Simulation summary

amorphous Ga-Zn oxide (Ga:Zn = 1:2), Zn atom (bonded to 5 O; 2.96 Å from the defect) at an O vacancy holding one H (charge -1; as H on metal; the missing O was bonded to 1 Ga and 2 Zn; nearest metals Zn at 1.5 Å, Ga at 1.6 Å, Zn at 1.9 Å, Ga at 3.2 Å and Zn at 3.2 Å) / r2SCAN (remark: not checked against measurements; a learned potential made the glass; metals trap two of the electrons, and in HSE06 such forms are almost never as stable as charge +1; without the cell's charged background, about 0.2 eV higher per unit of positive charge; with the core hole its sign may differ) / Zn 1s BE shift (initial state only) vs. mean Zn BE of the defect-free film: -0.11 eV / Zn 1s binding energy shift in the initial-state approximation, relative to the same atom without the defect: 0.01 eV
amorphous 1:1:2 indium-gallium-zinc oxide, Zn atom (bonded to 4 O; 3.58 Å from the defect) at interstitial H (charge +1; as a hydroxyl; nearest metals Zn at 2.4 Å, Zn at 2.6 Å, Zn at 2.8 Å, Ga at 2.9 Å and In at 3.0 Å) / r2SCAN (remark: not checked against measurements; a learned potential made the glass; includes a lasting rearrangement of the glass; without the cell's charged background, about 0.2 eV higher per unit of positive charge; with the core hole its sign may differ) / Zn 1s BE shift (initial state only) vs. mean Zn BE of the defect-free film: 0.08 eV / Zn 1s binding energy shift in the initial-state approximation, relative to the same atom without the defect: -0.43 eV
a-InZnO (In:Zn = 1:2), Zn atom (bonded to 5 O; 2.09 Å from the defect) at an O vacancy (charge +2; the missing O was bonded to 1 In and 3 Zn; nearest metals Zn at 2.0 Å, Zn at 2.1 Å, Zn at 2.5 Å, In at 2.8 Å and In at 2.9 Å) / r2SCAN (remark: not checked against measurements; a learned potential made the glass; includes a lasting rearrangement of the glass; without the cell's charged background, about 0.2 eV higher per unit of positive charge; with the core hole its sign may differ) / Zn 1s BE shift (initial state only) vs. mean Zn BE of the defect-free film: 0.41 eV / Zn 1s binding energy shift in the initial-state approximation, relative to the same atom without the defect: 0.21 eV
a-GaZnO (Ga:Zn = 1:5), Zn atom (bonded to 3 O; to 4 O without the defect; 3.00 Å from the defect) at interstitial H (charge -1; as H on metal; nearest metals Zn at 1.6 Å, Zn at 1.8 Å, Zn at 3.0 Å, Zn at 3.0 Å and Zn at 3.2 Å) / r2SCAN (remark: not checked against measurements; a learned potential made the glass; usually not the lowest form at this charge; without the cell's charged background, about 0.2 eV higher per unit of positive charge; with the core hole its sign may differ) / Zn 1s BE shift (initial state only) vs. mean Zn BE of the defect-free film: 0.96 eV / Zn 1s binding energy shift in the initial-state approximation, relative to the same atom without the defect: 0.55 eV